Simulation summary

At the rev-vdW-DF2 level, BiScSb2Te6 (R3m) shows a hole mass (harmonic mean over directions) of 0.181 m_e.
At the GGA-PBEsol level, tetragonal Cs2PbSnCl6 (P4/m, #83) shows a hole mass (harmonic mean over directions) of 0.167 m_e.
According to GLLB-SC, orthorhombic ordered W0.75Mo0.25S2 (Pmm2, #25) has a hole mass (harmonic mean over directions) of 0.741 m_e.
According to GGA-PBE, tetragonal YBiV2O8 (I-4, #82) has a hole mass (harmonic mean over directions) of 1.494 m_e.